First-principles data

Formula & Space group & System & observed & Method & Remark & Result \\
\hline
Pb$_2$BiAsO$_6$ & P4/mmm & - & - & rSCAN & - & average DOS within approximately ±0.2 eV of the Fermi level 0.153 states/eV per atom \\
YAg$_2$B$_2$C & I4/mmm & - & - & PET-OMat-S (machine-learned potential) & without LO-TO splitting & ω$_{max}$(Γ) 1455 cm-1 \\
WGeSi & Cm & +3% uniaxial strain along [010] & - & rSCAN & - & average DOS within approximately ±0.2 eV of the Fermi level 0.111 states/eV per atom \\
corundum-type In2O3 & R-3c & +3.6% biaxial strain in the (0001) plane, other dimensions held & unstrained In2O3 (Ia-3): electronic permittivity = 4.5, refractive index = 1.95 (at 1250 nm) & PBE & doubtful & orientationally averaged electronic relative permittivity ε$_r$,∞ 6.803; n$_{avg}$ (long-wavelength limit, mean over directions) 2.608 \\
In4Se3S & P3m1 & P3m1 order with 0% unlike pairs & - & PET-OMAD-S+D3(BJ) (machine-learned potential) & - & ΔE relative to the P3m1 ordered structure (17% unlike pairs) -0.011 meV atom⁻¹ \\
orthorhombic NiGe & Pnma & +2.25% shear strain between [010] and [001] & - & LDA & - & average DOS within approximately ±0.2 eV of the Fermi level 0.298 states/eV per atom; ΔE vs. the undeformed cell 1.661 meV atom⁻¹; shear stress σ$_s$ 1.837 GPa \\
SiWO$_5$ & I4mm & - & - & PBE & doubtful & hole eff. mass (directional harmonic avg.) 1.389 m_0 \\
Rb$_2$FBr & P4/mbm & -0.5% uniaxial strain along [100] & - & WC & - & average volume per atom 29 A^3/atom \\
wurtzite MgSe & P6$_3$mc & - & a = 4.145, c = 6.723 Å (hexagonal); MgSe (rock salt, Fm-3m): density = 4.21 g/cm³ & PBEsol & - & crystallographic density D$_x$ 3.279 g/cm^3; ⟨d$_{NN}$⟩ 2.569 Å; cell parameter a 4.220 Å; unit-cell parameter c 6.783 Å; mean distance d$_{avg}$ of the 4 nearest atoms from the Mg site 2.571 Å \\
Au$_3$Ge & Fm-3m & at 5 GPa & - & r2SCAN & - & theoretical energy band gap 0.0 eV \\
ordered Sn$_{1.5}$Ge$_{0.5}$SiN$_4$ & Pm & -3.6% biaxial strain in the (001) plane, other dimensions held & - & PBEsol & - & mean in-plane stress (negative in compression) -11.30 GPa \\
ZrTaC$_2$ & Pmmm & - & - & PBEsol & - & average DOS within approximately ±0.2 eV of the Fermi level 0.387 states/eV per atom \\